As measured, undoped Cu2ZnGeS4 (wurtz-stannite, Pmn21) has a band gap of 2.25 eV (direct). Calculations on silver substituting for copper in wurtzite-stannite CZGS [Pmn21] (1-in-8 replacement) with HSE06 yield a calculated largest Eg near the Fermi energy of 1.805 eV and a calculated energy of the lowest unoccupied state relative to the highest occupied state of 1.805 eV.

With r2SCAN, we obtain for trigonal zirconium tantalum carbide ZrTaC2 [P3m1] an a-axis length of 3.236 Å and a c of 15.88 Å.

With SOGGA11, we obtain for a neutral vacant arsenic site (site 1 of 3) in triclinic In2NAs [P1] (24-atom supercell, referenced to the pure elements) (remark: doubtful: it includes the strain energy of another functional's geometry) a defect formation energy of 1.00 eV.

Calculations on zinc substituting for aluminum in chalcopyrite lithium aluminum telluride (1-in-10 replacement) with LDA yield a calculated largest Eg near the Fermi energy of 2.250 eV and a calculated energy of the lowest unoccupied state relative to the highest occupied state of 0.000 eV.